tetragonal BAl$_2$PAs$_2$ [I$\bar{4}$m2] by HSE06@PBE => calculated smallest direct gap 1.767 eV
cubic Y$_6$AlGaN$_2$ [Fm$\bar{3}$m] by TM => density of states within about 0.2 eV of the Fermi level 0.398 states/eV per atom
tetragonal Sr$_2$GeO$_4$ [I4/mmm], (001) in-plane biaxial strain of +1% by DFT-r2SCAN (remark: without LO-TO splitting) => highest zone-center phonon 582 cm⁻¹
LaAg2Pt3 [Cmmm] by BEEF-vdW => density of states within about 0.2 eV of the Fermi level 0.382 states/eV per atom
monoclinic CaPdCl$_5$ [C2/c] by DFT-PBEsol => calculated band gap 0.00 eV
cubic PbCl$_3$ [Fm$\bar{3}$m] by vdW-DF => volume 43.7 Å³ per atom
TiW [Fd-3m] by DFT-PBEsol => density of states within about 0.2 eV of the Fermi level 1.516 states/eV per atom, mean Fermi velocity 4.102 10⁵ m/s
monoclinic NaLiAu$_2$F$_8$ [C2/m], (001) in-plane biaxial strain of +1.2% by PBE0 => lowest optical phonon at the zone centre (negative if imaginary) -94.20 cm⁻¹
monoclinic Mg$_2$ZnCd$_2$S$_2$Te$_3$ [Cm] by DFT (LDA) => hole mass (harmonic mean over directions) 0.495 m_e
trigonal FrAg$_3$S$_2$ [P$\bar{3}$m1] by TM (remark: doubtful: it relaxed to a cell whose proportions differ from the given one's by over 8%) => volume 28.6 Å³ per atom
tetragonal Ag$_2$CdSe$_4$ [I4$_1$/a], under 8 GPa by MACE-MPA-0 (machine-learned potential) (remark: without LO-TO splitting) => highest zone-center phonon 209 cm⁻¹
In3GaPSb3 [Pm], +3% shear strain between [001] and [010] by DFT-r2SCAN => lowest optical phonon at the zone centre (negative if imaginary) 30.92 cm⁻¹
orthorhombic CsH$_2$I [Pmmn] by DFT-PBEsol => lowest optical phonon at the zone centre (negative if imaginary) -157.5 cm⁻¹, mean electronic relative permittivity 2.946, long-wavelength refractive index (mean over directions) 1.716
cubic SrMgAgBi [F$\bar{4}$3m] by DFT-HSE06 (remark: doubtful) => calculated smallest direct gap 0.575 eV
monoclinic GaAlP$_2$ [P2$_1$/m] by DFT-PBEsol => bulk modulus 78 GPa
Cu4Pt [C2/m] by DFT-HSE06 => density of states within about 0.2 eV of the Fermi level 0.242 states/eV per atom
Nb7W [I4/mmm] by DFT-PBEsol => density of states within about 0.2 eV of the Fermi level 1.257 states/eV per atom
tetragonal Ga$_2$AlP$_2$Sb [I$\bar{4}$m2], under 1.5 GPa by HSEsol => calculated band gap 1.25 eV
monoclinic RbCsAgAu$_3$P$_2$ [Cm] by HISS+SOC => calculated band gap 1.47 eV
B4N3As [P3m1], -1.2% biaxial strain in the (0001) plane by DFT-r2SCAN => density of states within about 0.2 eV of the Fermi level 0.174 states/eV per atom, energy relative to the unstrained cell 4.756 meV/atom
rhombohedral Ti$_3$NbC$_2$ [R$\bar{3}$m] by DFT (LDA) => density of states within about 0.4 eV of the Fermi level 0.661 states/eV per atom
hexagonal Zr$_4$AuGaN$_2$ [P$\bar{6}$m2] by MACE-MPA-0 (machine-learned potential) => bulk modulus 153 GPa
monoclinic Ca$_2$AlGeP [P2$_1$/m] by HLE17 => calculated band gap 0.40 eV
hexagonal LaZnSi [P6$_3$/mmc] by HSE12s => bulk modulus 79 GPa